Calculated properties

formula, case, functional, remark, result
gaseous InH2(NEt2), name: (diethylamido)dihydridoindium, binary-encounter-Bethe (BEB) theory on G0W0 levels//ωB97X-D3(BJ), not checked against measurements, Maxwellian electron-impact ionization rate coefficient at Te = 2 eV 6.7e-16 m³/s; Maxwellian electron-impact ionization rate coefficient at Te = 3 eV 4.7e-15 m³/s; Maxwellian electron-impact ionization rate coefficient at Te = 5 eV 2.8e-14 m³/s; Maxwellian electron-impact ionization rate coefficient at Te = 10 eV 1.4e-13 m³/s
gaseous Si(allyl)(OMe)3, name: (allyl)trimethoxysilane, binary-encounter-Bethe (BEB) theory on G0W0 levels//ωB97X-D3(BJ), not checked against measurements, Maxwellian electron-impact ionization rate coefficient at Te = 2 eV 4.6e-16 m³/s; Maxwellian electron-impact ionization rate coefficient at Te = 3 eV 4.1e-15 m³/s; Maxwellian electron-impact ionization rate coefficient at Te = 5 eV 2.9e-14 m³/s; Maxwellian electron-impact ionization rate coefficient at Te = 10 eV 1.6e-13 m³/s
gaseous VO(OiPr), name: isopropoxooxovanadium, binary-encounter-Bethe (BEB) theory on G0W0 levels//ωB97X-D3(BJ), not checked against measurements, Maxwellian electron-impact ionization rate coefficient at Te = 2 eV 4.2e-16 m³/s; Maxwellian electron-impact ionization rate coefficient at Te = 3 eV 3.3e-15 m³/s; Maxwellian electron-impact ionization rate coefficient at Te = 5 eV 2.1e-14 m³/s; Maxwellian electron-impact ionization rate coefficient at Te = 10 eV 1.1e-13 m³/s
gaseous TaF5(OH2), name: aquapentafluorotantalum, binary-encounter-Bethe (BEB) theory on Hartree-Fock orbitals with an ωB97M-V threshold, not checked against measurements, Maxwellian electron-impact ionization rate coefficient at Te = 2 eV 1.1e-17 m³/s; Maxwellian electron-impact ionization rate coefficient at Te = 3 eV 2.5e-16 m³/s
gaseous InMe2(NCO), name: (isocyanato)dimethylindium, binary-encounter-Bethe (BEB) theory on G0W0 levels//ωB97X-D3(BJ), not checked against measurements, Maxwellian electron-impact ionization rate coefficient at Te = 2 eV 3.1e-16 m³/s; Maxwellian electron-impact ionization rate coefficient at Te = 3 eV 2.6e-15 m³/s; Maxwellian electron-impact ionization rate coefficient at Te = 5 eV 1.8e-14 m³/s; Maxwellian electron-impact ionization rate coefficient at Te = 10 eV 9.9e-14 m³/s
gaseous W(CF3)Cl5, name: pentachloro(trifluoromethyl)tungsten, binary-encounter-Bethe (BEB) theory on G0W0 levels//ωB97X-D3(BJ), not checked against measurements, Maxwellian electron-impact ionization rate coefficient at Te = 2 eV 3.7e-16 m³/s; Maxwellian electron-impact ionization rate coefficient at Te = 3 eV 3.8e-15 m³/s; Maxwellian electron-impact ionization rate coefficient at Te = 5 eV 2.8e-14 m³/s; Maxwellian electron-impact ionization rate coefficient at Te = 10 eV 1.6e-13 m³/s
gaseous AlH(NH2)2, name: diamidohydridoaluminium, binary-encounter-Bethe (BEB) theory on G0W0 levels//ωB97X-D3(BJ), not checked against measurements, Maxwellian electron-impact ionization rate coefficient at Te = 2 eV 2.8e-16 m³/s; Maxwellian electron-impact ionization rate coefficient at Te = 3 eV 2.2e-15 m³/s; Maxwellian electron-impact ionization rate coefficient at Te = 5 eV 1.4e-14 m³/s; Maxwellian electron-impact ionization rate coefficient at Te = 10 eV 6.7e-14 m³/s
gaseous Zn(OtBu)2, name: bis(tert-butoxo)zinc, binary-encounter-Bethe (BEB) theory on G0W0 levels//ωB97X-D3(BJ), not checked against measurements, Maxwellian electron-impact ionization rate coefficient at Te = 2 eV 5.1e-16 m³/s; Maxwellian electron-impact ionization rate coefficient at Te = 3 eV 4.6e-15 m³/s; Maxwellian electron-impact ionization rate coefficient at Te = 5 eV 3.3e-14 m³/s; Maxwellian electron-impact ionization rate coefficient at Te = 10 eV 1.8e-13 m³/s
gaseous WCl4Br, name: bromotetrachlorotungsten, binary-encounter-Bethe (BEB) theory on G0W0 levels//ωB97X-D3(BJ), not checked against measurements, Maxwellian electron-impact ionization rate coefficient at Te = 2 eV 5.5e-16 m³/s; Maxwellian electron-impact ionization rate coefficient at Te = 3 eV 4.8e-15 m³/s; Maxwellian electron-impact ionization rate coefficient at Te = 5 eV 3.3e-14 m³/s; Maxwellian electron-impact ionization rate coefficient at Te = 10 eV 1.7e-13 m³/s
gaseous RuH(CO)2, name: dicarbonylhydridoruthenium, binary-encounter-Bethe (BEB) theory on G0W0 levels//ωB97X-D3(BJ), not checked against measurements, Maxwellian electron-impact ionization rate coefficient at Te = 2 eV 7.2e-16 m³/s; Maxwellian electron-impact ionization rate coefficient at Te = 3 eV 4.4e-15 m³/s; Maxwellian electron-impact ionization rate coefficient at Te = 5 eV 2.3e-14 m³/s; Maxwellian electron-impact ionization rate coefficient at Te = 10 eV 1e-13 m³/s
gaseous TePhCl, name: chloro(phenyl)tellurium, binary-encounter-Bethe (BEB) theory on Hartree-Fock orbitals with an ωB97M-V threshold, not checked against measurements, Maxwellian electron-impact ionization rate coefficient at Te = 2 eV 1e-15 m³/s; Maxwellian electron-impact ionization rate coefficient at Te = 3 eV 6.5e-15 m³/s; Maxwellian electron-impact ionization rate coefficient at Te = 5 eV 3.5e-14 m³/s; Maxwellian electron-impact ionization rate coefficient at Te = 10 eV 1.6e-13 m³/s
gaseous Mg(NEtMe)2, name: bis(ethylmethylamido)magnesium, binary-encounter-Bethe (BEB) theory on G0W0 levels//ωB97X-D3(BJ), not checked against measurements, Maxwellian electron-impact ionization rate coefficient at Te = 2 eV 1.4e-15 m³/s; Maxwellian electron-impact ionization rate coefficient at Te = 3 eV 8.1e-15 m³/s; Maxwellian electron-impact ionization rate coefficient at Te = 5 eV 4.3e-14 m³/s; Maxwellian electron-impact ionization rate coefficient at Te = 10 eV 2e-13 m³/s
gaseous HfCl2(OMe), name: dichloro(methoxo)hafnium, binary-encounter-Bethe (BEB) theory on G0W0 levels//ωB97X-D3(BJ), not checked against measurements, Maxwellian electron-impact ionization rate coefficient at Te = 2 eV 6.5e-16 m³/s; Maxwellian electron-impact ionization rate coefficient at Te = 3 eV 4.3e-15 m³/s; Maxwellian electron-impact ionization rate coefficient at Te = 5 eV 2.5e-14 m³/s; Maxwellian electron-impact ionization rate coefficient at Te = 10 eV 1.2e-13 m³/s
gaseous VBr4, name: vanadium tetrabromide, binary-encounter-Bethe (BEB) theory on Hartree-Fock orbitals with an ωB97M-V threshold, not checked against measurements; its ionization threshold is unsure, Maxwellian electron-impact ionization rate coefficient at Te = 2 eV 3.6e-16 m³/s; Maxwellian electron-impact ionization rate coefficient at Te = 3 eV 3.5e-15 m³/s; Maxwellian electron-impact ionization rate coefficient at Te = 5 eV 2.5e-14 m³/s
gaseous AlMe2(NCO), name: (isocyanato)dimethylaluminium, binary-encounter-Bethe (BEB) theory on G0W0 levels//ωB97X-D3(BJ), not checked against measurements, Maxwellian electron-impact ionization rate coefficient at Te = 2 eV 2.3e-16 m³/s; Maxwellian electron-impact ionization rate coefficient at Te = 3 eV 2.2e-15 m³/s; Maxwellian electron-impact ionization rate coefficient at Te = 5 eV 1.6e-14 m³/s; Maxwellian electron-impact ionization rate coefficient at Te = 10 eV 9.1e-14 m³/s
gaseous Ti(OiPr)3, name: triisopropoxotitanium, binary-encounter-Bethe (BEB) theory on G0W0 levels//ωB97X-D3(BJ), not checked against measurements, Maxwellian electron-impact ionization rate coefficient at Te = 2 eV 8.8e-16 m³/s; Maxwellian electron-impact ionization rate coefficient at Te = 3 eV 6.8e-15 m³/s; Maxwellian electron-impact ionization rate coefficient at Te = 5 eV 4.5e-14 m³/s; Maxwellian electron-impact ionization rate coefficient at Te = 10 eV 2.4e-13 m³/s